DFT results

Within r²SCAN+SOC, PbAlIO₆ (P312) is found to have a spin splitting of the valence band of 2 meV, a spin splitting ΔCB of 15 meV and a coefficient α of the linear-in-k spin splitting in the conduction band of 0.30 eV Å.
Within r²SCAN+SOC, Ba₃Sb₂(PO₄)₄ (C2/c) is found to have a spin splitting of the valence band of 0.00 meV, a k-linear spin-splitting coefficient of the valence band of 0.00 eV Å, a spin splitting ΔCB of 0.00 meV and a coefficient α of the linear-in-k spin splitting in the conduction band of 0.00 eV Å.
KTlMg₂F₆ (P4/mmm) was studied in r²SCAN+SOC, where its spin splitting of the valence band equals 0.00 meV, its k-linear spin-splitting coefficient of the valence band equals 0.00 eV Å, its spin splitting ΔCB equals 0.00 meV and its coefficient α of the linear-in-k spin splitting in the conduction band equals 0.00 eV Å.
Within r²SCAN+SOC, RbAgSn₂Br₆ (R3) is found to have a spin splitting of the valence band of 0.00 meV, a k-linear spin-splitting coefficient of the valence band of 0.17 eV Å and a spin splitting ΔCB of 270 meV.
Li₂GaBS₄ (I4̄) was studied in r²SCAN+SOC, where its spin splitting of the valence band equals 0.00 meV, its k-linear spin-splitting coefficient of the valence band equals 0.05 eV Å and its spin splitting ΔCB equals 0.00 meV.
La₂(SeO₃)₃ (Pnma) was studied in r²SCAN+SOC, where its spin splitting of the valence band equals 0.00 meV, its k-linear spin-splitting coefficient of the valence band equals 0.00 eV Å, its spin splitting ΔCB equals 0.00 meV and its coefficient α of the linear-in-k spin splitting in the conduction band equals 0.00 eV Å.
Within r²SCAN+SOC, C₃H₁₀CdCl₃N (Pnma) is found to have a spin splitting of the valence band of 0.00 meV, a k-linear spin-splitting coefficient of the valence band of 0.00 eV Å, a spin splitting ΔCB of 0.00 meV and a coefficient α of the linear-in-k spin splitting in the conduction band of 0.00 eV Å.
NaGaCl₂F₂ (Cmcm) was studied in r²SCAN+SOC, where its spin splitting of the valence band equals 0.00 meV, its k-linear spin-splitting coefficient of the valence band equals 0.00 eV Å, its spin splitting ΔCB equals 0.00 meV and its coefficient α of the linear-in-k spin splitting in the conduction band equals 0.00 eV Å.